Calculated properties

Calculations on a V_Cd[0] center in Hg5Cd2Te7 in I-4m2 (pure-element reservoirs, 28-atom supercell) with r2SCAN+D4 (remark: doubtful: it includes the strain energy of another functional's geometry) yield an E_f of 2.79 eV.

With optB86b-vdW, we obtain for a P_N center (site 1 of 2) in Zr3CN2 in P-6m2 (on 1 of 12 sublattice sites) (remark: doubtful: it includes the strain energy of another functional's geometry) an energy of substitution of 3.02 eV.

With revTPSS, we obtain for ZnTi2N MAX phase a DOS within ~0.4 eV of EF of 0.537 states/eV per atom.

Calculations on Ag3Y2Ba(110) surface in P4/mmm (5.2 Å slab) with r2SCAN yield a nearest-neighbor distance averaged over all atoms of 2.975 Å, a film thickness (nucleus to nucleus) of 3.263 Å and a shortest interatomic distance of 2.835 Å.